Computed values

When a Pd dopant on a Cu site (Pd_Cu) in DyCu4Al8 (space group C2/m, #12) (on 1 of 8 sublattice sites) is calculated with GGA-PBEsol, the substitution energy is -1.55 eV. We ran SOGGA on a S dopant on an I site (S_I) (site 3 of 6) in rhenium triiodide (space group P21/m, #11) (on 1 of 18 sublattice sites) (remark: doubtful: it includes the strain energy of another functional's geometry) and found that its substitution energy is 0.83 eV. We ran r²SCAN on an I dopant on a Te site (I_Te) (next to 3 Ga) in a sheet of In2Ga4Te3S3 (on 1 of 9 sublattice sites) (remark: doubtful) and found that its substitution energy is 1.03 eV. When In substituting for Ge in SnGe4SiN8 (space group I-4) (1 in 8) is calculated with rVV10 (remark: doubtful: it includes the strain energy of another functional's geometry), the substitution energy is 1.47 eV. We ran vdW-DF3-opt1 on an Y dopant on a Ca site (Y_Ca) in CaBiO2I (space group I4mm, #107) (on 1 of 5 sublattice sites) and found that its substitution energy is -0.37 eV. We ran MACE-MPA-0 (machine-learned potential) on a Hg dopant on a Zn site (Hg_Zn) (site 1 of 2) in Mg3CdZn2O6 (space group Pmm2, #25) (on 1 of 8 sublattice sites) and found that its substitution energy is 2.64 eV. When a Bi dopant on a Te site (Bi_Te) (site 2 of 3) in In4HgTe3 (space group P2/c, #13) (on 1 of 12 sublattice sites) is calculated with PET-OMAD-S (machine-learned potential), the substitution energy is 0.73 eV. We ran rSCAN on Cl substituting for O (next to 1 W) in WO3 (space group P63/mcm) (1 in 18) (remark: doubtful: it includes the strain energy of another functional's geometry) and found that its substitution energy is 1.89 eV. When a La dopant on a Ti site (La_Ti) in Ti3Sn (space group Pm-3m, #221) (on 1 of 24 sublattice sites) is calculated with MACE-MPA-0 (machine-learned potential), the substitution energy is 1.19 eV. When a Ti dopant on a Zr site (Ti_Zr) in MgSc2Zr (space group P4/mmm, #123) (on 1 of 8 sublattice sites) is calculated with HSE06, the substitution energy is 0.36 eV. When a Ga dopant on a B site (Ga_B) in nickel monoboride (space group C2/c, #15) (on 1 of 16 sublattice sites) is calculated with HSE06, the substitution energy is 1.68 eV. When a P dopant on a Ge site (P_Ge) (site 2 of 5) in Sn2Ge5 (space group P-1, #2) (on 1 of 20 sublattice sites) is calculated with GGA-PBEsol (remark: doubtful), the substitution energy is 0.39 eV. We ran SevenNet-l3i5 (machine-learned potential) on Mg substituting for Ca in SrCaInN (space group Cmcm) (1 in 8) and found that its substitution energy is 0.41 eV. We ran r²SCAN on a Si dopant on a Ge site (Si_Ge) in chalcopyrite cadmium germanium arsenide (on 1 of 8 sublattice sites) and found that its substitution energy is -0.21 eV. We ran r²SCAN+SOC on Cd substituting for Al (13-fold site) in Co3CuAl4 (space group P4/mmm) (1 in 16) and found that its substitution energy is 1.72 eV. We ran HSE06 on a Si dopant on a N site (Si_N) (6-fold site) in wurtsalt ZnZrN2 (on 1 of 18 sublattice sites) and found that its substitution energy is 4.35 eV. When a Si dopant on a Ga site (Si_Ga) (site 2 of 3) in In3Ga3PAs5 (space group Cm, #8) (on 1 of 9 sublattice sites) is calculated with HSE06 (remark: doubtful), the substitution energy is 1.74 eV. We ran HSE06 on a Mg dopant on an Ag site (Mg_Ag) in Ag2SnSSe2 (space group Cm, #8) (on 1 of 12 sublattice sites) (remark: doubtful: it includes the strain energy of another functional's geometry) and found that its substitution energy is -1.32 eV. When N substituting for O (next to 1 Cu and 2 W) in CuGaW2O8 (space group C2/c) (1 in 32) is calculated with r²SCAN, the substitution energy is 3.26 eV. When a Ca dopant on a Mg site (Ca_Mg) (next to 2 Ir, 5 La, 4 Mg and 1 Rh) in Mg4La2IrRh (space group Amm2, #38) (on 1 of 12 sublattice sites) is calculated with GGA-PBEsol, the substitution energy is 0.47 eV. When As substituting for P in Zr5Sn3P (space group P63/mcm) (1 in 4) is calculated with PET-MAD-S 1.6 (machine-learned potential), the substitution energy is 0.68 eV. We ran PET-OMat-S (machine-learned potential) on a Cr dopant on a W site (Cr_W) (site 3 of 3) in Ta6W5Al (space group C2/m, #12) (on 1 of 10 sublattice sites) and found that its substitution energy is 0.38 eV. We ran GGA-PBEsol on an As dopant on a Si site (As_Si) (site 1 of 3) in NbTi5Si6 (space group Immm, #71) (on 1 of 12 sublattice sites) and found that its substitution energy is 0.16 eV. When a Cu dopant on an Al site (Cu_Al) in γ-titanium aluminide (space group P4/mmm, #123) (on 1 of 16 sublattice sites) is calculated with GGA-PBEsol, the substitution energy is 0.68 eV.